First-principles data

| crystal | space group | case | theory | remark | specific surface energy [J m⁻²] |
|---|---|---|---|---|---|
| TiV2 | P6_3/mmc | (10-10) surface, 13.0 Å film | LDA | doubtful: it includes the strain energy of another functional's geometry | 2.34 |
| Y2Rh2Au | P4/mbm | (101) surface, 10.1 Å film | TM | doubtful: it includes the strain energy of another functional's geometry | 1.67 |
| HfNiP | P6_3/mmc | (11-20) surface, 5.5 Å film | r²SCAN | - | 2.24 |
| TiPd2Zn3 | P4mm | (110) surface, 6.7 Å film | GGA-PBEsol | - | 1.33 |
| Ta3WRu2 | P4/mmm | (101) surface, 12.0 Å film | GGA-PBEsol | - | 3.35 |
| Cu3Nb2O8 | P-1 | (001) surface, 11.5 Å film | r2SCAN+D3(BJ) | not the ground state; doubtful: it includes the strain energy of another functional's geometry | 1.24 |
| Pd2Ga2Al | P-3m1 | (10-10) surface, 11.0 Å film | rev-vdW-DF2 | doubtful: it includes the strain energy of another functional's geometry | 1.55 |
| Zr3RhN | Cmcm | (110) surface, 9.4 Å film | GGA-PBEsol | - | 2.17 |